Simulation summary

According to hybrid DFT (HSE06), FrScSe2 [R-3m] (at the lattice parameters of FrLuSe2) has a calculated band gap of 2.42 eV.
According to DFT-PBEsol, Pd2Au [Immm] has a volume of 15.3 Å³/atom.
At the DFT-PBEsol level, CsNaMoCl6 [P312] shows a density of states within about 0.2 eV of the Fermi level of 0.815 states/eV per atom, a spin polarisation near the Fermi level of 100 %, a shear modulus (Hill average) of 3.12 GPa, a Young's modulus (Hill average) of 8.60 GPa, an elastic constant C11 of 16.63 GPa and an elastic constant C12 of 11.60 GPa.
According to DFT-PBEsol, La3YIn4S12 [Pm] has a transverse speed of sound in a polycrystal of 2.200 km/s and an elastic Debye temperature of 261.0 K.
According to hybrid DFT (HSE06), MgPb2S2Se [I4/mmm] (at a pressure of 4 GPa) has a calculated smallest direct gap of 1.540 eV.
At the PBEsol+DMFT level, V2Sn [I4/mmm] (at a pressure of 3 GPa) shows a calculated band gap of 0.00 eV.
According to hybrid DFT (HSE06), LiInSnTe3Se [P1] has a density of 4.961 g/cm³, a mean distance to the nearest neighbour of 2.659 Å, a lattice constant a of 6.209 Å, a lattice constant b of 6.305 Å, a lattice constant c of 7.397 Å and a mean distance from the Li site to its 4 nearest neighbours of 2.765 Å.
According to DFT-PBEsol, SnHfSi2O8 [Cmmm] has a transverse speed of sound in a polycrystal of 4.443 km/s and an elastic Debye temperature of 682.6 K.
According to DFT (r2SCAN), RuIr [P4/nmm] has a density of states within about 0.2 eV of the Fermi level of 0.852 states/eV per atom, a mean Fermi velocity of 6.667 10⁵ m/s, a Drude plasma energy (mean over directions) of 9.648 eV, a Drude plasma energy (in the basal plane) of 9.941 eV, a Drude plasma energy (along c) of 9.033 eV and a resistivity times mean free path, ρλ (mean over directions) of 4.237 10⁻¹⁶ Ω m².
According to DFT (r2SCAN), YSeO3F [P21/m] (-1.5% uniaxial strain along [100]) has a volume of 16.6 Å³/atom.
At the BEEF-vdW level, NiNbVO6 [P1] shows a volume of 12.1 Å³/atom.
At the DFT-PBEsol level, Ti2InS [R3m] shows a volume of 17.2 Å³/atom.
According to hybrid DFT (HSE06), RbHgBiBr6 [P312] has a calculated band gap of 3.43 eV.
According to N12, Zn3Ag [Cmmm] has a density of states within about 0.2 eV of the Fermi level of 0.265 states/eV per atom and a mean Fermi velocity of 10.71 10⁵ m/s.
At the hybrid DFT (HSE06) level, TiIrRhGa [I-4m2] shows a density of states within about 0.2 eV of the Fermi level of 0.206 states/eV per atom and a mean Fermi velocity of 8.352 10⁵ m/s.
At the DFT-PBEsol level, MgCuO2 [Cmme] (-1.5% uniaxial strain along [010]) (remark: without LO-TO splitting) shows a top optical phonon of 567 cm-1.
According to DFT-PBEsol, ordered Ba0.5Sr0.5PtGe3 [Amm2] has a volume of 20.7 Å³/atom.
At the DFT (r2SCAN) level, Nb3Ag2 [I4/mmm] shows a resistivity from phonons at 300 K (in the basal plane) of 25.22 μΩ cm, a resistivity from phonons at 300 K (along c) of 28.20 μΩ cm, an electron-phonon coupling constant λ of 0.546 and an electrons' mean free path at 300 K of 5.182 nm.
According to AM05, ordered FeAl0.75Ga0.25Ge [I4mm] has a volume of 14.0 Å³/atom.
At the DFT (r2SCAN) level, MgBeSi2As4 [I-4] shows a lowest optical phonon at the zone centre (negative if imaginary) of 99.50 cm⁻¹, a mean lattice thermal conductivity at 300 K of 29.87 W/(m K), a lattice thermal conductivity across the c axis at 300 K of 29.82 W/(m K), a lattice thermal conductivity along the c axis at 300 K of 29.96 W/(m K) and a mean lattice thermal conductivity at 300 K with a single isotope of each element of 30.16 W/(m K).
At the DFT-PBEsol level, Al2SbAs [P4/mmm] (remark: without LO-TO splitting) shows a top optical phonon of 275 cm-1.
At the DFT-PBEsol level, MgHfF6 [C2/m] shows a calculated smallest direct gap of 7.580 eV.
At the hybrid DFT (HSE06) level, ordered Cs0.5Rb0.5NaSe [P4mm] shows a calculated band gap of 2.91 eV.
At the DFT-PBEsol level, ordered Hf0.5Zr0.5N [P-3m1] shows a phonon-limited resistivity at 300 K of 14.2 μΩ cm.